First-principles data

HSE predicts that a (110) film of Hf<sub>3</sub>MoRu<sub>2</sub> (around 11 angstroms thick, outermost ruthenium swapped out for cobalt) has a density of states within about 0.2 eV of the Fermi level of 0.656 states/eV per atom.

r²SCAN gives the (0001) surface of Mn2Fe2Co (R-3m) (9.9 Å film) a density of states within about 0.2 eV of the Fermi level of 1.235 states/eV per atom.

GGA-PBEsol gives the (11-20) surface plane of Ti<sub>2</sub>SnN (P6<sub>3</sub>/mmc) (film thickness 7.8 Å) a density of states within about 0.2 eV of the Fermi level of 0.616 states/eV per atom.

GGA-PBEsol gives the (1 0 0) surface plane of Cr<sub>3</sub>Rh<sub>7</sub> (C2/m) (film thickness 13.2 Å) (remark: not the ground state) a density of states within about 0.2 eV of the Fermi level of 1.246 states/eV per atom, a spin polarisation near the Fermi level of 33.08 % and a largest spin moment on one atom of 2.735 μB.

DFT-LDA gives Cu3Zn (Pm-3m) a density of states within about 0.2 eV of the Fermi level of 0.288 states/eV per atom and a mean Fermi velocity of 10.74 10⁵ m/s.

SG4 gives PtCu<sub>2</sub>Al (C2/m) a density of states within about 0.2 eV of the Fermi level of 0.296 states/eV per atom and a mean Fermi velocity of 8.268 10⁵ m/s.

r²SCAN predicts that the (1 0 1) surface plane of La<sub>4</sub>YGa<sub>5</sub> (P4/mmm) (film thickness 10.8 Å) has a density of states within about 0.2 eV of the Fermi level of 0.738 states/eV per atom.

r²SCAN predicts that the (11-20) surface plane of SrAuAg (P-6m2) (film thickness 4.7 Å) has a density of states within about 0.2 eV of the Fermi level of 0.464 states/eV per atom.

DFT-LDA predicts that a (10-10) film of Zr2CoGa3 (about 9 Å thick (on the ordered crystal's own axes), with Sn for the outermost Ga) has a density of states within about 0.2 eV of the Fermi level of 0.955 states/eV per atom.

r²SCAN gives the (11-20) surface plane of Sc<sub>3</sub>HfSn<sub>2</sub>C<sub>2</sub> (P3m1) (film thickness 8.3 Å) a density of states within about 0.2 eV of the Fermi level of 0.368 states/eV per atom.

vdW-DF2 predicts that a sheet of HfSeTe (P-3m1) (5-layer slab) has a density of states within about 0.2 eV of the Fermi level of 0.135 states/eV per atom.

HSE predicts that the (1 0 0) surface plane of Ba<sub>2</sub>In<sub>3</sub>Bi<sub>2</sub> (C2/m) (film thickness 17.3 Å) has a density of states within about 0.2 eV of the Fermi level of 0.397 states/eV per atom.

HSE predicts that the (0 1 0) surface plane of TiMoAl<sub>2</sub> (Imm2) (film thickness 12.6 Å) has a density of states within about 0.2 eV of the Fermi level of 0.487 states/eV per atom.

HSE predicts that a (10-10) film of MgAl<sub>2</sub>B<sub>6</sub> (approximately 14 Å in thickness, {11-20}-oriented in the parent hexagonal frame, indium in place of the outermost aluminum) has a density of states within about 0.2 eV of the Fermi level of 0.131 states/eV per atom.

r²SCAN predicts that the (0 0 1) surface plane of Rh<sub>2</sub>Ga<sub>5</sub> (C2/c) (film thickness 7.1 Å) has a density of states within about 0.2 eV of the Fermi level of 0.331 states/eV per atom.

r²SCAN+SOC predicts that Nb<sub>2</sub>VSi<sub>2</sub> (P4/mbm) has a density of states within about 0.2 eV of the Fermi level of 0.674 states/eV per atom.

r²SCAN predicts that the (10-11) surface plane of Pt<sub>3</sub>Ag<sub>2</sub> (R-3m) (film thickness 7.2 Å) has a density of states within about 0.2 eV of the Fermi level of 1.021 states/eV per atom.

HSE predicts that a (10-11) film of Pt2PdIn4 (about 7 Å thick (on the ordered crystal's own axes), with Ga for the outermost In) has a density of states within about 0.2 eV of the Fermi level of 0.300 states/eV per atom.

DFT-LDA predicts that a sheet of Hf3Te2 (I4/mmm) (3 layers) has a density of states within about 0.2 eV of the Fermi level of 0.510 states/eV per atom.

HSE gives the (1 1 0) surface plane of Sr<sub>3</sub>Mg<sub>2</sub>Al<sub>4</sub> (C2/m) (film thickness 8.8 Å) a density of states within about 0.2 eV of the Fermi level of 0.444 states/eV per atom.

r²SCAN+rVV10 predicts that ordered WSe<sub>1.5</sub>Te<sub>0.5</sub> (Pm) has a density of states within about 0.2 eV of the Fermi level of 0.128 states/eV per atom.

HSE gives Sc<sub>3</sub>RhCo<sub>2</sub> (P4/mmm) (remark: doubtful) a density of states within about 0.2 eV of the Fermi level of 0.276 states/eV per atom.

r²SCAN predicts that the (110) surface of PtNiAl2 (Fm-3m) (10.5 Å film) has a density of states within about 0.2 eV of the Fermi level of 0.434 states/eV per atom.

GGA-PBEsol gives a (110) film of Ba<sub>2</sub>ZnIn (around 14 angstroms thick, outermost barium swapped out for strontium) a density of states within about 0.2 eV of the Fermi level of 0.852 states/eV per atom.